crystal	symmetry	system	functional	remark	result
the gas-phase reaction WOBr4 → WBr4 + O	-	-	a collision-limit estimate on r²SCAN-D4//PBE0-D3(BJ) with Lindemann falloff	not checked against measurements	log10 of an upper bound on the rate constant in s⁻¹ (300 °C, in 100 Pa of N2) -36.4
amorphous Si3N4 with 4.3 NH2 and 4.3 NH per nm²	-	reaction Mo(CO)6 → MoC6O6(NH2)* (in which the surface's Si-N bond parts, with what it took from the surface in brackets) at a full inhibitor layer of hexafluoroacetylacetone (enol) (bound by Hhfac + NH2* → C5HO2F6* + NH3; 1.7 per nm²), less one molecule per cell,, 1.16 nm² cell	optB88-vdW//r²SCAN+rVV10	not checked against measurements; its edge-sharing tetrahedra may be unusually reactive; one patch of a glass that a learned potential made; the slab has a lower form	transition-state energy (relative to the separated reactants) 0.54 eV; activation barrier (from the adsorbed state) 1.43 eV; shift of the transition-state energy by the inhibitor (inhibited less uninhibited surface, each at its best site) -0.36 eV; reaction energy (from the separated reactants to the adsorbed products) -0.67 eV
amorphous AlF3	-	reaction Al(CH3)* + F* + Al(CH3)3(g) → Al(CH3)2* + AlF(CH3)2(g) at a top Al atom (originally bonded to 5 F), 1.39 nm² cell	ωB97M-V//r²SCAN+rVV10	not checked against measurements; a state may be metastable; one site of one small amorphous model	reaction energy of the ligand's uptake 0.86 eV
gas-phase dissociation SiH2=NH⁺ → SiH2N + H⁺	-	parent molecule: silanimine	ωB97M-V//ωB97X-D3(BJ)	not checked against measurements	dissociation energy at 0 K 8.98 eV
gaseous W(CO)4(N2)⁻	-	doublet, anion of: tetracarbonyl(dinitrogen)tungsten	ωB97X-D3(BJ)	-	highest Hirshfeld spin population on one carbonyl ligand 0.20; Hirshfeld spin population on the dinitrogen ligand 0.19
aminated monoclinic HfO2(001), with 3.8 bridging NH2 and 3.8 bridging OH per nm², after replacing 3.8 NH2 per nm² by Cl	-	in-plane supercell area: 1.05 nm2	r²SCAN+rVV10	the starting surface has a lower form	mean Bader charge before the modification (surface Hf bonded to 1 Cl of the added atoms) 2.66 e; mean Bader charge after the modification (surface Hf bonded to 1 Cl of the added atoms) 2.67 e; mean length of the intact back bonds to O before the modification (surface Hf bonded to 1 Cl of the added atoms) 2.086 Å; mean length of the intact back bonds to O after the modification (surface Hf bonded to 1 Cl of the added atoms) 2.099 Å
amorphous SiO2 with 4.1 OH per nm²	-	reaction O-H* + HfCl4 → O-HfCl3* + HCl at a full inhibitor layer of dichlorodimethylsilane (bound by SiMe2Cl2 + H* → SiC2H6Cl* + HCl; 2.8 per nm²), less one molecule per cell,, 1.45 nm² cell	rev-vdW-DF2//r²SCAN+rVV10	not checked against measurements; one patch of a glass that a learned potential made; the slab has a lower form	transition-state energy (relative to the separated reactants) -0.02 eV; activation barrier (from the adsorbed state) 0.65 eV; shift of the transition-state energy by the inhibitor (inhibited less uninhibited surface, each at its best site) 0.44 eV; reaction energy (from the separated reactants to the adsorbed products) -0.17 eV; reaction energy (from the separated reactants to the separated products) -0.11 eV
an isolated pair of neutral H and Pb atoms	-	lowest electronic state found, relative to the separate atoms	scalar-relativistic MP2	not checked against measurements	interaction energy (0.3 Å apart) 557.1 eV; interaction energy (0.35 Å apart) 386.8 eV; interaction energy (0.4 Å apart) 275.2 eV
amorphous In-Ga-Zn-O (In:Ga:Zn = 2:1:1)	-	9 non-hydroxyl O atoms (those within 4 Å of the defect) at interstitial H (charge -1; as a hydroxyl; nearest metals In at 2.6 Å, Zn at 2.6 Å, In at 2.6 Å, In at 2.6 Å and Zn at 2.7 Å)	r²SCAN	not checked against measurements; a learned potential made the glass; it may ionize in a larger cell; metals trap two of the electrons, and in HSE06 such forms are almost never as stable as charge +1; without the cell's charged background, about 0.2 eV higher per unit of positive charge	mean initial-state O 1s binding-energy shift (relative to the same atoms without the defect) -0.05 eV
the gas-phase dissociative electron attachment e⁻ + ZnMe(SiH3) → ZnMe + SiH3⁻	-	-	B2GP-PLYP-D3(BJ)//ωB97X-D3(BJ)	not checked against measurements	thermochemical threshold energy at 0 K 1.68 eV
bare Pt(111) slab	-	dimethylbis(methylcyclopentadienyl)hafnium adsorbed, 1.07 nm² surface unit cell, gas-phase pressure of 10 Pa	transition-state theory on optB88-vdW//r²SCAN+rVV10	not checked against measurements; a lower, reacted state exists; its electronic state is in doubt	log10 of the equilibrium fractional coverage by the intact molecule, ignoring reactions (250 °C) 0.0
polar Pca2_1 Hf0.5Zr0.5O2(111) slab between the (0001) faces of two ruthenium electrodes shorted together	-	6 cation planes thick, ordered alloy, hcp Ru strained to fit the film, abrupt single-domain model, polarization counted from cubic fluorite, with Ta in place of all the outermost cations and 1/2 O added for each outermost cation at its top interface, polarized toward the top interface	PBEsol on r²SCAN+rVV10 geometries	the same calculation in HSE06 missed its lab check; the film became distorted at an interface	electron barrier (interface that the polarization points away from) 1.46 eV; electron barrier (interface that the polarization points toward) 1.10 eV; hole barrier (interface that the polarization points away from) 2.54 eV; hole barrier (interface that the polarization points toward) 2.90 eV
single Sc adatom on suspended graphene containing a triple vacancy	-	-	RPBE on r²SCAN+rVV10 geometries	the same calculation in r2SCAN+rVV10 missed its lab check	binding energy (at its deepest site, against the free atom, positive if bound) 5.99 eV; energy relative to the free atom (at the transition state for passing through) -5.82 eV; energy relative to an adatom on the pristine sheet (at its deepest site) -5.13 eV; energy relative to an adatom on the pristine sheet (at the transition state for passing through) -4.96 eV
AgCd	Pm-3m	cell and coordinates from the r²SCAN meta-GGA	PBEsol + Boltzmann transport with a constant mean free path	not checked against measurements; the lattice has imaginary phonons at 295 K in one or more functionals	transverse orbital magnetoresistance Δρ/ρ (averaged over three axes, with field times mean free path at 100 T nm) 0.76 %; transverse orbital magnetoresistance Δρ/ρ (averaged over three axes, with field times mean free path at 1000 T nm) 18 %; longitudinal orbital magnetoresistance Δρ/ρ (averaged over three axes, with field times mean free path at 100 T nm) 0.18 %; longitudinal orbital magnetoresistance Δρ/ρ (averaged over three axes, with field times mean free path at 1000 T nm) 6.6 %
β-Ga2O3	-	Ga-site vacancy, lowest-energy structure taken separately for each charge	HSE06	not checked against measurements	lowest principal value of the elastic dipole (positive if it expands the crystal) (charge -3, Fermi level at the valence band top) -5.3 eV; middle principal value of the elastic dipole (positive if it expands the crystal) (charge -3, Fermi level at the valence band top) 8.4 eV; highest principal value of the elastic dipole (positive if it expands the crystal) (charge -3, Fermi level at the valence band top) 10.2 eV
unmodified copper (100)	-	ordered monolayer of the phosphonic acid C12H27O3P (R-PO(OH)2 → RPO3H* + ½ H2, R = dodecyl), coverage 5.26 molecules nm⁻², 2 per surface cell	rev-vdW-DF2	this kind of calculation missed its lab check; a proton has passed between the heads, so the equation gives their average form	monolayer thickness (from the uncoated surface's top atom to the molecules', not counting H) 17.3 Å
amorphous In-Ga-Zn-O (In:Ga:Zn = 5:1:6)	-	Zn atom (bonded to 4 O; 3.66 Å from the defect) at interstitial H (charge -1; as H on metal; nearest metals In at 2.1 Å, In at 2.2 Å, In at 2.2 Å, In at 2.9 Å and Zn at 2.9 Å)	HSE06 on r²SCAN geometries	such values missed their lab check; a learned potential made the glass; usually not the lowest form at this charge	quadrupole coupling C_Q of ⁶⁷Zn -13.9 MHz
AlN	-	W in an interstitial position	r²SCAN	the spin is unsure; a lower state may be missing; the guest may have taken a host atom's site	unpaired electrons (charge +5) 1; unpaired electrons (charge +4) 2; local moment on the W atom (charge +5, in its PAW sphere) 0.79 μB; local moment on the W atom (charge +4, in its PAW sphere) 1.41 μB
B20 CoSi	-	vanadium-on-Co substitution	PBEsol	not checked against measurements	change in formation energy at a hydrostatic volume change of -1.5% 142 meV; change in formation energy at a hydrostatic volume change of +1.5% -138 meV; change in formation energy at -2% biaxial strain in the (001) plane 238 meV; change in formation energy at +2% biaxial strain in the (001) plane -214 meV; change in formation energy at -1% strain under uniaxial stress along [100] 42 meV; change in formation energy at +1% strain under uniaxial stress along [100] -40 meV
amorphous HfO2 film on amorphous SiO2	-	O atom (bonded to 2 Si at 1.70 to 1.74 Å and 1 Hf at 2.27 Å; 3.7 Å from the defect's centre; 0.1 Å into the amorphous HfO2 from the interface) at an O vacancy (charge +2; 3.1 Å into the amorphous SiO2 from the interface) in a stack	PBEsol ΔSCF on HSE06 geometries	atoms' shifts narrowly missed their lab check; one small model of the interface; includes a wider rearrangement of the stack	core-level O 1s binding-energy shift (relative to the same atom without the defect) 1.58 eV; initial-state part of the O 1s shift (relative to the same atom without the defect) 1.24 eV; final-state (screening) part of the O 1s shift (relative to the same atom without the defect) 0.34 eV
alpha-BeO	-	O-site vacancy next to H in an interstitial position, charge -1, atom: O with 4 Be at 1.58 to 1.70 Å, 2.0 Å from the defect	PBEsol ΔSCF on r²SCAN geometries	such values missed their lab check	core-level O 1s binding-energy shift (relative to the perfect crystal) -1.12 eV
adsorbed RuH(PF3)4 on Al-terminated RuAl(100)	-	-	rev-vdW-DF2	this method missed its lab check; some starts fell apart, so it may be short-lived	formation energy (against Ru(s), HF(g), PH3(g) and H2(g)) -9.25 eV
H2O + Si(OH)3(GeH3) → Si(OH)4 + GeH4 (in water)	-	1 mol dm⁻³ in pure water, undissociated forms, no explicit solvent	PBE0-D3(BJ)/SMD//B3LYP-D4	checked against only a few measurements	Gibbs energy of reaction at 25 °C -96.2 kJ/mol
cubic diamond (C)	-	substitutional Rh, defect charge +1, carrier-phonon scattering not included	PBEsol (partly with r²SCAN force constants) + T-matrix and Boltzmann transport	the same calculation in r2SCAN missed its lab check on dopants that give free carriers; from a small supercell, whose images affect the defect strongly	threshold defect concentration (lowering the lattice thermal conductivity at 300 K by 10%) 1.5e+18 cm⁻³; threshold defect concentration (lowering the lattice thermal conductivity at 300 K by 50%) 2.4e+19 cm⁻³